Simulation summary

## Hf7SiC2N2 [Pmm2, no. 25]
BEEF-vdW results
E_form: -0.67 eV per atom

## ethylene glycol (C2H6O2)
HSE06+D3(BJ) results
calculated E_gap: 7.39 eV

## PdAl2 [Fm-3m, no. 225]
r2SCAN results
density of states N(E) averaged over approximately EF ± 0.2 eV: 0.367 states/eV per atom
mean magnitude of the group velocity on the Fermi surface: 11.09 10⁵ m/s

## Rb4HfSe4 [I-42m], +0.75% biaxial strain in the (001) plane
PBEsol results
V/N: 48.4 Å³ per atom